Relaxed structures from a DFT study of AlH(acac) adsorbed on Al/Cu-terminated θ-CuAl2(101)

They can include metastable forms and reference structures, such as a clean host or a free molecule. Learned potentials proposed many of the starting structures, and made any amorphous part.

A slab (Al49C5Cu24H8O2), relaxed in rev-vdW-DF2 with the first 30 atoms held:
88
Lattice="12.0884 0 0 -3.0221 11.6434 0 0 0 22.5" pbc="T T F"
Al 3.979 2.763 6
Al 10.023 2.763 6
Al 0.957 6.644 6
Al 7.001 6.644 6
Al -2.065 10.525 6
Al 3.979 10.525 6
Cu 0 1.254 6.348
Cu 6.044 1.254 6.348
Cu 3.022 5.135 6.348
Cu 9.066 5.135 6.348
Cu 0 9.016 6.348
Cu 6.044 9.016 6.348
Al 0.957 3.626 6.696
Al 7.001 3.626 6.696
Al 3.979 7.507 6.696
Al 10.023 7.507 6.696
Al 0.957 11.388 6.696
Al 7.001 11.388 6.696
Al 2.065 1.235 7.896
Al 8.11 1.235 7.896
Al -0.957 5.116 7.896
Al 5.088 5.116 7.896
Al 2.065 8.997 7.896
Al 8.11 8.997 7.896
Cu 3.022 3.607 8.244
Cu 9.066 3.607 8.244
Cu 0 7.488 8.244
Cu 6.044 7.488 8.244
Cu 3.022 11.369 8.244
Cu 9.066 11.369 8.244
Al 5.051 2.071 8.583
Al 11.126 2.077 8.621
Al 2.068 5.969 8.601
Al 8.093 5.966 8.572
Al -0.989 9.834 8.571
Al 5.067 9.854 8.584
Al 0.974 3.585 9.742
Al 7.011 3.555 9.716
Al 4.004 7.478 9.748
Al 10.018 7.456 9.743
Al 0.979 11.304 9.686
Al 6.999 11.316 9.769
Cu -0.031 5.932 10.115
Cu 6.018 5.947 10.145
Cu 3.013 9.8 10.148
Cu 9.042 9.806 10.139
Cu 3.029 2.041 10.223
Cu 9.039 2.026 10.151
Al 0.928 0.5 10.518
Al 4.02 4.334 10.49
Al 10.015 4.387 10.482
Al 1.003 8.235 10.476
Al 6.989 8.284 10.5
Al 6.875 0.511 10.588
Al 1.976 5.845 11.604
Al 8.098 5.939 11.601
Al -1.012 9.647 11.627
Al 11.077 2.027 11.723
Al 5.027 9.757 11.66
Cu 3.007 0.242 11.886
Cu 6.205 4.359 11.941
Cu 9.065 0.427 12.038
Al 4.867 2.034 11.999
Cu -0.042 4.328 11.987
Cu 3.084 8.128 12.015
Cu 9.063 8.202 12.038
Al 7.67 2.486 12.298
Al 1.731 2.673 12.32
Al -1.341 6.436 12.333
Al 1.686 10.204 12.343
Al 7.687 10.283 12.35
Al 4.526 6.201 12.502
O 4.265 2.623 13.725
C 2.842 2.668 14.114
Al 5.477 3.927 14.198
O 4.292 5.365 14.216
H 2.785 0.518 14.448
C 2.464 3.929 14.8
C 3.053 5.144 14.842
H 2.429 7.192 14.86
C 2.543 1.45 14.982
H 1.475 1.419 15.249
H 1.51 3.86 15.33
H 6.16 3.761 15.618
C 2.532 6.342 15.558
H 3.137 1.481 15.913
H 1.554 6.137 16.01
H 3.236 6.656 16.346

A slab (Al49C5Cu24H8O2), relaxed in rev-vdW-DF2 with the first 30 atoms held:
88
Lattice="12.0884 0 0 -3.0221 11.6434 0 0 0 22.5" pbc="T T F"
Al 3.979 2.763 6
Al 10.023 2.763 6
Al 0.957 6.644 6
Al 7.001 6.644 6
Al -2.065 10.525 6
Al 3.979 10.525 6
Cu 0 1.254 6.348
Cu 6.044 1.254 6.348
Cu 3.022 5.135 6.348
Cu 9.066 5.135 6.348
Cu 0 9.016 6.348
Cu 6.044 9.016 6.348
Al 0.957 3.626 6.696
Al 7.001 3.626 6.696
Al 3.979 7.507 6.696
Al 10.023 7.507 6.696
Al 0.957 11.388 6.696
Al 7.001 11.388 6.696
Al 2.065 1.235 7.896
Al 8.11 1.235 7.896
Al -0.957 5.116 7.896
Al 5.088 5.116 7.896
Al 2.065 8.997 7.896
Al 8.11 8.997 7.896
Cu 3.022 3.607 8.244
Cu 9.066 3.607 8.244
Cu 0 7.488 8.244
Cu 6.044 7.488 8.244
Cu 3.022 11.369 8.244
Cu 9.066 11.369 8.244
Al 5.066 2.091 8.584
Al 11.099 2.072 8.571
Al 2.029 5.953 8.583
Al 8.104 5.959 8.621
Al -0.954 9.85 8.6
Al 5.071 9.847 8.572
Al 0.979 3.542 9.686
Al 3.988 7.436 9.717
Al 10.04 7.466 9.742
Al 6.996 11.338 9.743
Al 0.982 11.359 9.748
Al 6.999 3.554 9.769
Cu 3.012 2.038 10.148
Cu 9.041 2.044 10.139
Cu 2.996 9.828 10.145
Cu 9.034 9.813 10.115
Cu 0.006 5.922 10.223
Cu 6.016 5.907 10.151
Al 1.002 0.473 10.476
Al 6.989 0.522 10.501
Al 9.994 4.381 10.517
Al 0.998 8.216 10.491
Al 6.993 8.269 10.482
Al 3.853 4.393 10.588
Al 11.076 1.884 11.627
Al -1.046 9.726 11.602
Al 5.076 9.82 11.601
Al 5.027 1.995 11.66
Al 8.054 5.908 11.723
Cu -0.015 4.123 11.886
Cu 3.181 8.241 11.942
Cu 3.083 0.366 12.015
Cu 9.063 0.439 12.038
Cu 6.043 4.308 12.039
Al 1.843 5.915 12
Cu 9.023 8.209 11.986
Al 1.686 2.442 12.343
Al 4.647 6.367 12.298
Al -1.294 6.552 12.32
Al 7.725 10.317 12.333
Al 7.687 2.521 12.35
Al 1.503 10.082 12.504
O 1.24 6.505 13.726
C -0.184 6.549 14.114
Al 2.45 7.809 14.199
O 1.265 9.247 14.217
H -0.24 4.398 14.448
C -0.564 7.81 14.798
C 0.024 9.025 14.841
H -0.606 11.071 14.851
C -0.482 5.331 14.982
H 10.538 5.299 15.249
H -1.52 7.74 15.326
H 3.134 7.643 15.619
C -0.501 10.224 15.552
H 0.112 5.361 15.913
H -1.48 10.017 16.003
H 0.2 10.543 16.34

A slab (Al49C5Cu24H8O2), relaxed in rev-vdW-DF2 with the first 30 atoms held:
88
Lattice="12.0884 0 0 -3.0221 11.6434 0 0 0 22.5" pbc="T T F"
Al 3.979 2.763 6
Al 10.023 2.763 6
Al 0.957 6.644 6
Al 7.001 6.644 6
Al -2.065 10.525 6
Al 3.979 10.525 6
Cu 0 1.254 6.348
Cu 6.044 1.254 6.348
Cu 3.022 5.135 6.348
Cu 9.066 5.135 6.348
Cu 0 9.016 6.348
Cu 6.044 9.016 6.348
Al 0.957 3.626 6.696
Al 7.001 3.626 6.696
Al 3.979 7.507 6.696
Al 10.023 7.507 6.696
Al 0.957 11.388 6.696
Al 7.001 11.388 6.696
Al 2.065 1.235 7.896
Al 8.11 1.235 7.896
Al -0.957 5.116 7.896
Al 5.088 5.116 7.896
Al 2.065 8.997 7.896
Al 8.11 8.997 7.896
Cu 3.022 3.607 8.244
Cu 9.066 3.607 8.244
Cu 0 7.488 8.244
Cu 6.044 7.488 8.244
Cu 3.022 11.369 8.244
Cu 9.066 11.369 8.244
Al 5.09 2.088 8.585
Al 11.117 2.085 8.583
Al 8.067 5.947 8.593
Al 2.07 5.96 8.617
Al -0.979 9.841 8.582
Al 5.091 9.864 8.592
Al 4.004 7.481 9.717
Al 10.007 7.452 9.743
Al 0.96 11.339 9.744
Al 0.962 3.556 9.764
Al 7.008 3.576 9.823
Al 7.036 11.336 9.764
Cu 3.004 2.038 10.135
Cu 9.063 2.034 10.134
Cu -0.021 5.916 10.122
Cu 2.996 9.813 10.115
Cu 9.052 9.806 10.139
Cu 6.044 5.916 10.233
Al 7.052 0.45 10.465
Al 0.946 0.506 10.505
Al 4.015 4.338 10.529
Al 7.038 8.2 10.507
Al 0.94 8.275 10.476
Al 9.957 4.406 10.572
Al 5.056 1.92 11.602
Al 11.079 2.015 11.639
Al 5.025 9.718 11.638
Al -0.989 9.791 11.629
Al 1.996 5.898 11.667
Al 8.054 5.878 11.811
Cu 3.028 0.432 12.028
Cu 9.124 0.374 12.032
Cu 0.013 4.32 12.033
Cu 2.983 8.214 11.963
Cu 9.139 8.249 12.058
Cu 6.011 4.211 12.162
Al 7.693 2.383 12.309
Al 1.645 2.513 12.342
Al -1.252 6.493 12.29
Al 4.637 6.46 12.272
Al 1.673 10.309 12.326
Al 7.671 10.178 12.361
O 7.638 5.984 13.621
C 6.426 5.21 13.946
Al 8.157 7.651 14.241
C 5.294 6.144 14.298
H 4.393 5.614 14.636
C 5.408 7.455 14.817
O 6.496 8.165 14.789
H 7.607 3.639 14.878
H 4.072 9.124 14.86
C 6.743 4.281 15.108
H 5.884 3.63 15.327
H 3.292 7.566 15.279
C 4.21 8.158 15.373
H 9.094 7.686 15.525
H 6.976 4.867 16.018
H 4.399 8.378 16.436

A slab (Al49C5Cu24H8O2), relaxed in rev-vdW-DF2 with the first 30 atoms held:
88
Lattice="12.0884 0 0 -3.0221 11.6434 0 0 0 22.5" pbc="T T F"
Al 3.979 2.763 6
Al 10.023 2.763 6
Al 0.957 6.644 6
Al 7.001 6.644 6
Al -2.065 10.525 6
Al 3.979 10.525 6
Cu 0 1.254 6.348
Cu 6.044 1.254 6.348
Cu 3.022 5.135 6.348
Cu 9.066 5.135 6.348
Cu 0 9.016 6.348
Cu 6.044 9.016 6.348
Al 0.957 3.626 6.696
Al 7.001 3.626 6.696
Al 3.979 7.507 6.696
Al 10.023 7.507 6.696
Al 0.957 11.388 6.696
Al 7.001 11.388 6.696
Al 2.065 1.235 7.896
Al 8.11 1.235 7.896
Al -0.957 5.116 7.896
Al 5.088 5.116 7.896
Al 2.065 8.997 7.896
Al 8.11 8.997 7.896
Cu 3.022 3.607 8.244
Cu 9.066 3.607 8.244
Cu 0 7.488 8.244
Cu 6.044 7.488 8.244
Cu 3.022 11.369 8.244
Cu 9.066 11.369 8.244
Al 5.085 2.092 8.579
Al 11.111 2.076 8.577
Al 2.029 5.955 8.575
Al 8.092 5.958 8.592
Al 5.055 9.837 8.612
Al -0.972 9.856 8.583
Al 0.977 3.55 9.714
Al 3.987 7.419 9.724
Al 10.017 7.489 9.745
Al 0.97 11.338 9.739
Al 7.022 3.561 9.76
Al 7.021 11.328 9.752
Cu 9.06 2.025 10.146
Cu 3.019 2.053 10.097
Cu 6.019 5.905 10.138
Cu -0.033 5.939 10.179
Cu 2.973 9.8 10.19
Cu 9.063 9.809 10.161
Al 0.987 0.47 10.506
Al 7.023 0.482 10.507
Al 4.01 4.345 10.495
Al 10.028 4.335 10.518
Al 0.838 8.303 10.54
Al 6.97 8.251 10.479
Al 5.06 1.986 11.644
Al 11.099 1.953 11.646
Al 8.043 5.837 11.634
Al 2.046 5.851 11.57
Al 5.013 9.758 11.681
Cu 3.09 0.468 11.933
Cu 0.047 4.241 11.949
Al -1.101 9.813 11.874
Cu 9.1 0.403 12.043
Cu 6.067 4.285 12.039
Cu 3.07 8.131 11.963
Cu 8.969 8.138 12.003
Al 1.689 2.485 12.323
Al 7.719 2.499 12.338
Al -1.349 6.401 12.281
Al 4.683 6.352 12.35
Al 7.678 10.218 12.35
Al 1.556 10.169 12.394
O -0.903 9.609 13.756
O -0.949 6.917 14.037
Al -2.164 8.359 14.219
C 0.508 9.596 14.189
H 0.873 5.007 14.505
C 0.313 7.071 14.65
C 0.926 8.273 14.697
H 3.436 0.032 14.802
H 1.889 8.284 15.218
C 0.689 10.698 15.226
C 0.816 5.812 15.262
H 1.737 10.748 15.559
H 1.814 5.953 15.698
H 9.37 8.408 15.704
H 0.125 5.46 16.046
H 0.053 10.506 16.109

A slab (Al49C5Cu24H8O2), relaxed in rev-vdW-DF2 with the first 30 atoms held:
88
Lattice="12.0884 0 0 -3.0221 11.6434 0 0 0 22.5" pbc="T T F"
Al 3.979 2.763 6
Al 10.023 2.763 6
Al 0.957 6.644 6
Al 7.001 6.644 6
Al -2.065 10.525 6
Al 3.979 10.525 6
Cu 0 1.254 6.348
Cu 6.044 1.254 6.348
Cu 3.022 5.135 6.348
Cu 9.066 5.135 6.348
Cu 0 9.016 6.348
Cu 6.044 9.016 6.348
Al 0.957 3.626 6.696
Al 7.001 3.626 6.696
Al 3.979 7.507 6.696
Al 10.023 7.507 6.696
Al 0.957 11.388 6.696
Al 7.001 11.388 6.696
Al 2.065 1.235 7.896
Al 8.11 1.235 7.896
Al -0.957 5.116 7.896
Al 5.088 5.116 7.896
Al 2.065 8.997 7.896
Al 8.11 8.997 7.896
Cu 3.022 3.607 8.244
Cu 9.066 3.607 8.244
Cu 0 7.488 8.244
Cu 6.044 7.488 8.244
Cu 3.022 11.369 8.244
Cu 9.066 11.369 8.244
Al 5.057 2.077 8.578
Al 11.136 2.106 8.586
Al 2.085 5.961 8.617
Al 8.102 5.975 8.585
Al -1.01 9.834 8.587
Al 5.083 9.848 8.575
Al 7.014 3.562 9.708
Al 0.945 11.324 9.743
Al 7.009 11.368 9.719
Al 0.988 3.556 9.772
Al 4.004 7.472 9.781
Al 10.033 7.457 9.813
Cu 3.013 2.037 10.146
Cu 9.065 2.051 10.121
Cu 0.027 5.917 10.135
Cu 2.969 9.809 10.116
Cu 6.033 5.935 10.183
Cu 9.034 9.807 10.229
Al 0.963 0.493 10.515
Al 6.979 0.544 10.469
Al 10.113 4.328 10.488
Al 3.964 4.376 10.529
Al 1.01 8.236 10.517
Al 7.05 8.23 10.456
Al 4.992 9.843 11.484
Al 8.121 5.788 11.584
Al -0.962 9.746 11.6
Al 5.029 1.981 11.668
Al 11.084 1.968 11.695
Al 2.071 5.916 11.706
Cu 3.049 0.41 12.037
Cu 9.068 0.459 11.986
Cu 0.076 4.29 12.046
Cu 6.066 4.255 11.956
Cu 3.134 8.248 12.091
Cu 9.111 8.149 12.161
Al 7.727 2.528 12.316
Al -1.269 6.37 12.307
Al 7.567 10.241 12.324
Al 1.683 10.284 12.348
Al 1.672 2.481 12.358
Al 4.785 6.439 12.357
O 5.62 7.105 13.921
O 7.172 9.392 13.923
Al 5.357 8.947 13.985
C 8.319 8.459 14.07
H -2.425 10.116 14.54
H 5.935 4.533 14.646
C 6.713 6.536 14.606
C 7.912 7.158 14.623
C 9.339 9.154 14.966
H -1.854 8.526 15.084
H 8.705 6.631 15.163
C 6.366 5.284 15.332
H 4.702 9.445 15.339
H 7.252 4.846 15.81
H 8.905 9.348 15.964
H 5.607 5.49 16.106
